SrPb2Cl6 [P31m]
functional: r2SCAN+rVV10
calculated bandgap energy: 3.5 eV

monoclinic GaBr₂O₄(ClO₂) [P2₁/m]
functional: DFT-r2SCAN
low-frequency dielectric constant: 4

monoclinic SrC₄O₄ [C2/c]
functional: DFT-r2SCAN
crystallographic density D_x: 2.68 g/cm³
formation energy ΔE_cp relative to the most competing phases: 357 meV per atom
atomization energy per atom: 6.08 eV atom⁻¹

hexagonal potassium palladium telluride (K₆PdTe₂) [P6̄]
functional: PBEsol, harmonic
lowest zone-centre optic phonon wavenumber calculated with PBEsol (negative when imaginary): 16 1/cm
ω_max(Γ) (PBEsol, no NAC): 144 1/cm
PBEsol frequency of the softest cell-doubling mode (negative values denote imaginary modes): 15 1/cm
GGA-PBEsol frequency of the leading phonon instability (negative, 0 if absent): 0 1/cm
PBEsol highest phonon frequency ω_max: 147 1/cm
average phonon frequency (PBEsol): 83 1/cm

rhombohedral lithium silver niobium oxide (LiAgNb₂O₆) [R3]
functional: DFT-r2SCAN
enthalpy of formation: -2.4 eV atom⁻¹

Cs2BaH4 [P42/ncm]
functional: r2SCAN+rVV10
calculated bandgap energy: 2.8 eV

cubic IrPS [P2₁3]
functional: a calculation of effective masses (r2SCAN on HSE06's structure, without spin-orbit coupling)
energy separation between the VBM and the opposite-spin valence band edge: 0.00 eV

tetragonal barium hafnium nitride (BaHf₂N₃) [I4/mmm]
functional: DFT-PBEsol
magnetic moment per atom: 0.0 Bohr magnetons per atom

tetragonal rubidium mercury oxide (Rb₂HgO₂) [I4/mmm]
functional: DFT-HSE06
calculated direct gap E_g^dir: 3.65 eV

trigonal lithium lutetium zinc nitride (LiLuZnN₂) [P3m1]
functional: G0W0 with the Wannier-Mott model (from r2SCAN)
remark: with the binding by the Wannier-Mott model
calculated optical gap E_opt from G_0W_0 plus the Bethe-Salpeter equation: 2.84 eV

cubic hafnium molybdenum silicide (HfMoSi) [F4̄3m]
functional: DFT-r2SCAN
magnetic moment per atom: 0.0 Bohr magnetons per atom

cubic Zr₃Cd intermetallic [Pm3̄m]
functional: DFT-r2SCAN
crystallographic density D_x: 7.27 g/cm³
formation energy ΔE_cp relative to the most competing phases: 18 meV per atom
atomization energy per atom: 4.61 eV atom⁻¹
D(E_F): 0.74 per eV per atom

rhombohedral yttrium zirconium sulfide (YZrS₂) [R3̄m]
functional: DFT-r2SCAN
mean atomic volume: 19 Å3/atom

hexagonal Cs₃PtAu₂ intermetallic [P6₃/mmc]
functional: DFT-PBEsol
mean atomic volume: 37 Å3/atom

hexagonal BaZn₅ intermetallic [P6/mmm]
functional: DFT-r2SCAN
crystallographic density D_x: 6.54 g/cm³
formation energy ΔE_cp relative to the most competing phases: 80 meV per atom
atomization energy per atom: 1.75 eV atom⁻¹
D(E_F): 0.42 per eV per atom

tetragonal K₂ZnGeS₄ [P4₂/nnm]
functional: r2SCAN+rVV10
crystallographic density D_x: 3.18 g/cm³
atomization energy per atom: 3.52 eV atom⁻¹